First-principles data

Compound, System, Method, Remark, "Initial-state Al 2p BE shift vs. pristine bulk (one atom, 1.6 Å from defect center) [eV]", "Initial-state Al 2p BE shift vs. pristine bulk (one atom, 1.8 Å from defect center) [eV]", "Initial-state Al 2p BE shift vs. pristine bulk (one atom, 2.0 Å from defect center) [eV]", "Initial-state Al 2p BE shift vs. pristine bulk (one atom, 2.1 Å from defect center) [eV]", "Initial-state Al 2p BE shift vs. pristine bulk (one atom, 3.1 Å from defect center) [eV]", "Initial-state Al 2p BE shift vs. pristine bulk (one atom, 3.7 Å from defect center) [eV]"
alpha-alumina, "Cl atom occupying an O lattice site next to interstitial O (Cl_O–Oᵢ), q = -1", DFT (r2SCAN), "such values missed their lab check, which had only other elements", -0.18, -0.29, -0.17, -0.22, -0.35, -0.37